Calculated properties

r2SCAN ΔSCF predicts that an O atom (neighbours Ga at 1.85 Å (which has 4 O), Zn at 2.00 Å (4 O), In at 2.11 Å (5 O)) in amorphous InGaZnO4 of low density (4.75 g/cm³) (defect-free, quenched sample 1) (remark: not checked against measurements; a learned potential made the glass) has a ΔBE(O 1s) relative to the O mean in the defect-free film of -0.11 eV.